DFT results

With ωB97M-V/C-PCM//B3LYP-D4, we obtain for the aqueous cleavage of the Sb-O bond of Sb(OH)2-OSb(OH)2 (a cluster model of the native oxide of a III-V compound of Sb) by HF2⁻ (3 further explicit waters, etchant at 1 mol/L, associative path) (remark: this method missed its lab check; the change with temperature is unreliable) a common logarithm of the transition-state theory (TST) rate per bond per second in 1 molar etchant at 80 °C of 6.8.

With LC-ωPBE-D3(BJ)/SMD//B3LYP-D4, we obtain for the breaking of the Si-N bond in a cluster model of SiCN, Si(NH₂)₃-NHSi(CH₃)₃, on reaction with HF in the aqueous phase (3 additional explicit water molecules, 1 M etchant, associative mechanism) (remark: this method missed its lab check; the change with temperature is unreliable; probably overstates the barrier, as another protonated group would leave first; ωB97M-V's Si-N barriers are far below those from measured etch rates) a common logarithm of the transition-state theory (TST) rate per bond per second in 1 molar etchant at 80 °C of 5.4.

With PBE0-D3(BJ)/SMD//B3LYP-D4, we obtain for the aqueous cleavage of the Si-O bond of Si(OSiH3)(OH)F-OSiH3 (a cluster model of SiO2) by HF2⁻ (3 further explicit waters, etchant at 1 mol/L, associative path) (remark: this method missed its lab check; the change with temperature is unreliable) a common logarithm of the transition-state theory (TST) rate per bond per second in 1 molar etchant at 80 °C of 3.8.

With ωB97M-V/C-PCM//B3LYP-D4, we obtain for the aqueous cleavage of the Si-Si bond of SiH(OSiH3)(SiH3)-SiH3 (a cluster model of silicon's native oxide) by F⁻ (3 further explicit waters, etchant at 1 mol/L, associative path) (remark: this method missed its lab check; the change with temperature is unreliable; B3LYP-D4 and ωB97M-V disagree, so the saddle may be misplaced) a common logarithm of the transition-state theory (TST) rate per bond per second in 1 molar etchant at 80 °C of 2.4.

Calculations on the aqueous cleavage of the Ge-H bond of Ge(GeH3)2(SiH3)-H (a cluster model of SiGe) by water (3 further explicit waters, in pure water, direct path with no adduct) with ωB97M-V/C-PCM//B3LYP-D4 (remark: this method missed its lab check; the change with temperature is unreliable; ωB97M-V's barriers for Ge and SiGe are far above those from measured etch rates) yield a log10 of the per-bond transition state theory rate in s⁻¹ at 80 °C in pure H2O of -20.0 and a log10 of the per-bond transition state theory rate in s⁻¹ at 160 °C in pure H2O of -15.5.